Calculated properties

Q: What does HSE06+D3 give for BaLaAsO in P21/c?
A: The calculated band gap is 1.74 eV.

Q: What does the study of doping limits (r²SCAN+rVV10, against HSE06's band edges) give for ZnIn2As2Te in P3m1?
A: The n-type doping limit below the conduction-band bottom is -0.22 eV.

Q: What does r²SCAN+rVV10 give for SbS2 in C2/m?
A: The calculated least direct gap is 1.64 eV.

Task: estimate the r²SCAN+rVV10 result for the (010) Ge2SeS3 surface in P2/c.
Answer: semilocal ionisation energy 5.61 eV and semilocal electron affinity 4.64 eV

Q: What does r2SCAN give for Mg3ZnO4 in Pmn21?
A: The bulk modulus is 130 GPa.

Q: What does r²SCAN+rVV10 give for Hf2Se3 in Fddd?
A: The volume is 22.1 Å³/atom.

Task: estimate the r2SCAN result for Rb3La2AuS4 in P2/m.
Answer: formation energy -1.79 eV/atom

Q: What does r2SCAN give for ZrPt7 in Fm-3m?
A: The net magnetic moment is 0.00 μB/atom.

Q: What does r2SCAN give for Y4RhSn4 in C2/m?
A: The formation energy is -0.88 eV/atom.

Q: What does r²SCAN+rVV10 give for KPb2BiSe2S2 in C2/m?
A: The shear modulus is 23 GPa and the Young's modulus is 56 GPa.

Q: What does r2SCAN give for the (11-26) surface of Zr2Fe3Pd in R-3m?
A: The work function is 3.75 eV.

Q: What does HSE06 give for In4SbAsP2 in C2?
A: The calculated least direct gap is 0.81 eV and the calculated band gap with spin-orbit coupling is 0.70 eV.